compound & symmetry & system & theory & result \\
\hline
thorium niobium nitride ThNb₂N₄ & Cmcm, #63 & - & DFT (r2SCAN) & formation enthalpy -1.45 eV per atom \\
Zr₈Ge₇RuO₃₂ & C2, #5 & - & DFT (r2SCAN) & maximum local moment m_max 1.03 Bohr magnetons; magnetisation μ_0M 0.00 T; magnetic energy difference ΔE = E_other − E_FM (lowest-energy other order) -2 meV per magnetic atom \\
Hf7Sn8RuF48 & I4/mmm & - & r²SCAN0 & formation enthalpy -3.30 eV per atom \\
LaPd₃Pt₂ intermetallic & Cmmm, #65 & (130) slab & DFT-LDA & surface energy per unit area 1.82 J m⁻² \\
gadolinium copper bromide GdCuBr & P3̄m1, #164 & - & r²SCAN+rVV10 & density ρ 6.68 g/cm^3; formation energy with respect to competing phases 27 meV atom⁻¹; E_coh per atom 4.36 eV per atom; density of states at the Fermi level 0.52 per eV per atom \\
magnesium cobalt germanide MgCoGe & P4/nmm, #129 & Hᵢ & DFT (r2SCAN) & H binding energy (one added atom) -0.56 eV; effective volume of one added hydrogen atom 6.7 Å3; total magnetic moment of the cell with one extra H atom relative to the pristine cell 1.48 Bohr magnetons \\
BeSnP2 & I-42d & - & HSE06 with spin-orbit coupling where it matters, averaged at 300 K, over all directions & average hole effective mass (HSE06) 0.40 m_e \\
BiSbTe₃ & R3m, #160 & Nᵢ & the study of a defect (r²SCAN+rVV10, against HSE06's band edges) & mid-gap defect formation energy in the most favourable chemical-potential limit 3.08 eV; interstitial E_f at E_F = E_g/2 (elemental chemical potential) 2.05 eV \\
indium telluride InTe₃ & Cmcm, #63 & - & r²SCAN+rVV10 & density ρ 6.73 g/cm^3; formation energy with respect to competing phases 79 meV atom⁻¹; E_coh per atom 2.73 eV per atom; density of states at the Fermi level 0.35 per eV per atom \\
Ag₂ZnGeSeS₃ & Cm, #8 & - & HSE06 with spin-orbit coupling where it matters, averaged at 300 K, over all directions & average hole effective mass (HSE06) 0.77 m_e \\
Ba8ScRh7F40 & P-1 & - & DFT (r2SCAN) & bulk elastic modulus 56 GPa \\
Zn₄O₃S & I4̄2m, #121 & - & DFT (r2SCAN) & formation enthalpy -1.40 eV per atom \\